DFT results

[optB88-vdW//r2SCAN+rVV10] clean (0001) facet of Co, HfCl4 adsorbed on a full inhibitor layer of (dimethylamino)trimethylsilane (bound by SiMe3(NMe2) → SiC5H14N* + ½ H2; 2.0 per nm²), less one molecule per cell,, 1.47 nm² cell (remark: not checked against measurements): adsorption energy for molecular (undissociated) adsorption, negative if favorable = -2.37 eV
[vdW-DF2] SiH4/NiSi(010) adsorption system, bare substrate, Pnma axes with b < a and b < c, coverage 0.89 per nm², intact (remark: the thin slab distorts; the surface is metastable, as it has a lower form; at best metastable, as a reacted form is lower in r2SCAN+rVV10): shortest Si_ads–Ni_surf bond distance = 2.41 Å
[r2SCAN+rVV10] HfO2 (polar orthorhombic Pca2₁) doped with Sr on 3.12% of the cation sublattice and charge-balanced by vacancies on 1.56% of O sites, (001) film at -2% biaxial strain, one quasi-random Hf31SrO63 cell, uniform polarization reversal through the tetragonal structure (remark: the tetragonal structure is distorted): average volume per cation in the transition-state structure = 32.48 Å³, computed Eg (at the transition state) = 4.67 eV
[r2SCAN on r2SCAN+rVV10 geometries] bare Mo(110), Cl atom (bonded to Si) of intact adsorbed SiCl4, coverage 0.89 per nm² (remark: at best metastable, as a reacted form is lower; a charge-transfer final state, so the main line may lie higher): Bader charge of Cl with the core hole (hole charge included) = -0.12 e, extra electrons in the adsorbate's Bader volumes with the core hole relative to the ground state (overestimate of charge transfer) = 0.86
[a collision-limit estimate on ωB97M-V//PBE0-D3(BJ)] gas-phase reaction WCl4(NMe2)2 → WCl4(NMe2) + NMe2 (remark: not checked against measurements; unsure, as CCSD(T) disagrees): log₁₀ of the upper-bound high-pressure-limit rate coefficient in s⁻¹ at 200 °C = 0.3, log₁₀ of the upper-bound high-pressure-limit rate coefficient in s⁻¹ at 300 °C = 3.8, log₁₀ of the upper-bound high-pressure-limit rate coefficient in s⁻¹ at 400 °C = 6.2
[PBEsol (partly with r2SCAN force constants) + T-matrix and Boltzmann transport] β-SiC, C-site Y, charge +3, Y relaxed off the site, no free-carrier scattering, 1e20 defects/cm³ (remark: the same calculation in r2SCAN missed its lab check on dopants that give free carriers; the defect's scattering is probably a little low; may not be converged in the phonon mesh; from a small supercell, whose images affect the defect strongly): drop in κ_lat at room temperature = 72 %, thermal resistivity increment ΔW (300 K) = 5.3 m K/kW
[transition-state theory on rev-vdW-DF2//r2SCAN+rVV10] amorphous TiO2 surface with an OH density of 4.1 nm⁻², reaction SiMe2(NMe2)2 → SiMe2(NMe2)* + NMe2* (SiMe2(NMe2)2 = bis(dimethylamino)dimethylsilane), 1.46 nm² cell, gas at 10 Pa (remark: this method missed its lab check on sticking probabilities; a lower path may exist; one patch of a glass that a learned potential made; the product can fall back, so it assumes a further step that takes 1 s; with estimated vibrations): log10 of the net turnover frequency in s⁻¹ at 150 °C, neglecting competing reactions = -6.2, log10 of the net turnover frequency in s⁻¹ at 250 °C, neglecting competing reactions = -7.9, log10 of the net turnover frequency in s⁻¹ at 350 °C, neglecting competing reactions = -9.5, log10 of the net turnover frequency in s⁻¹ at 450 °C, neglecting competing reactions = -10.7
[r2SCAN + T-matrix and Boltzmann transport] AlN, N-site Cl, neutral, Cl relaxed off the site, 1e20 defects/cm³ (remark: this method missed its lab check; the change in the bonds probably reaches beyond the atoms calculated): κ_lat perpendicular to c at room temperature = 92.5 W/(m K), lattice thermal conductivity along the c axis at room temperature = 104 W/(m K)
[HSE06 on r2SCAN geometries] a-In2O3, O atom (bonded to 4 In at 2.15 to 2.24 Å) (the higher in coupling of 2 such), defect-free, quenched sample 3 (remark: such values missed their lab check; a learned potential made the glass): ¹⁷O quadrupolar coupling constant C_Q = -2.15 MHz
[r2SCAN+rVV10] bare Ru(0001), reaction AlMe2(OiPr) → AlMe(OiPr)* + Me* (AlMe2(OiPr) = isopropoxodimethylaluminium) at a full inhibitor layer of aniline (bound by aniline → C6H6N* + ½ H2; 1.9 per nm²), less one molecule per cell,, 1.57 nm² cell (remark: not checked against measurements): energy change of reaction from isolated reactants to adsorbed products = -2.66 eV
[PBE0-D3(BJ)] gaseous PtI2 (remark: spin-orbit coupling is treated only roughly): broken-symmetry singlet–triplet energy difference, E(BS singlet) − E(triplet) = 19.5 kJ/mol
[HSE06 on r2SCAN geometries] InN (space group No. 186), γ-line for a rigid shift of 1/3[-12-10] on the (10-10) plane, between atomic planes 2.05 Å apart (remark: not checked against measurements; the cell has little or no gap): γus (normal relaxation only) = 1637 mJ/m²
[r2SCAN meta-GGA] non-crystalline In–Ga–Zn oxide with [In]:[Ga]:[Zn] = 1:1:4, Ga atom (bonded to 4 O; 3.79 Å from the defect) at an O vacancy (charge +2; the missing O was bonded to 1 In, 1 Ga and 2 Zn; nearest metals Ga at 2.0 Å, Zn at 2.1 Å, Zn at 2.6 Å, In at 2.7 Å and Zn at 3.2 Å) (remark: not checked against measurements; a learned potential made the glass; includes a lasting rearrangement of the glass; without the cell's charged background, about 0.2 eV higher per unit of positive charge; with the core hole its sign may differ): Ga 1s binding energy shift in the initial-state approximation, relative to the Ga mean in the pristine film = 0.68 eV, initial-state gallium 1s core-electron binding energy minus that of the same atom without the defect = 0.47 eV
[DD-PBE0] N on O's site in amorphous In-Ga-Zn oxide (In:Ga:Zn = 4:2:3), at an O site originally bonded to Ga at 1.83 Å, Zn at 2.03 Å, In at 2.18 Å (remark: a learned potential made the glass; not checked against measurements, and a related check on crystals missed; a single hole may be bound too weakly; one site in one model): defect correlation energy U_eff = 0.36 eV
[r2SCAN meta-GGA] polar orthorhombic ZrO2 (space group Pca2_1) with 6.25% of the cations replaced by Y and 6.25% by Ta, (001) film at +2% biaxial strain, one quasi-random Zr28Y2Ta2O64 cell, uniform polarization reversal with the polar and spacer layers swapping roles (remark: the same calculation in r2SCAN+rVV10 missed its lab check; real films switch at far lower fields): intrinsic coercive field from the maximum slope of the switching path, forward = 22.3 MV/cm, intrinsic switching field from the maximum slope of the energy path, backward = 29.6 MV/cm
[DD-r2SCAN] GaN, O at an interstitial site, net spin 1 μB at charge +1 and 0 μB at charge 0 (remark: the same atoms are lower as another defect; such values missed their lab check): Franck–Condon shift dFC in charge state +1, from the geometry of charge state 0 = 1.32 eV, Huang–Rhys S of the final charge state +1 after a vertical transition at the geometry of charge state 0 = 41, ħΩ (charge +1, +1/0 configuration coordinate) = 30 meV, Franck–Condon shift dFC in charge state 0, from the geometry of charge state +1 = 0.96 eV, Huang–Rhys S of the final charge state 0 after a vertical transition at the geometry of charge state +1 = 25, ħΩ (charge 0, +1/0 configuration coordinate) = 35 meV